DFT results

formula  case  functional  remark  reaction free energy at 25 °C [kJ/mol]
the aqueous reaction HCl + Ga(OH)2(SbH2)(H2O) → GaCl(OH)2(H2O) + SbH3  undissociated molecules at 1 mol/L in pure water, no explicit solvent  ωB97M-V/C-PCM//B3LYP-D4  checked against only a few measurements  -61.9